Q: What does r2SCAN give for ThCr2Si2-type RbCo₂Se₂ (remark: the magnetic order is undecided)?
A: The size of the spin polarisation at Fermi level is 0.0 %.

Q: What does r²SCAN+rVV10 give for Th₇Te₁₂ in P-6, No. 174?
A: The size of the spin polarisation at Fermi level is 4 %.